Task: estimate the PBE+D3 result for Cu₃Al₂InO₆ (space group C2/m).
Answer: electron effective mass 0.60 m_e

Task: estimate the GGA-PBEsol result for the (112̄0) facet of Mg₂Cd₂HgS₅ (space group R3m) (d_slab = 4.1 Å).
Answer: ionization energy 6.01 eV

Q: What does DFT-LDA give for B substituting for C (BC) (site 1 of 3) in Si₂CGe (space group Cm) (16.7% B doping)?
A: The cell parameter a is 11.59 angstrom, the lattice parameter b is 3.332 angstrom, the c is 10.06 angstrom, the average bond length at the dopant site (4 nearest neighbors) is 1.975 angstrom and the atomic volume change ΔΩ/Ω_0 is 0.852 %.

Q: What does GGA-PBEsol give for the (11-20) surface of TiAl4 (space group R-3m) (4.4 Å film)?
A: The density of electronic states g(E) within roughly 0.2 eV on either side of the Fermi level is 0.730 states/eV per atom.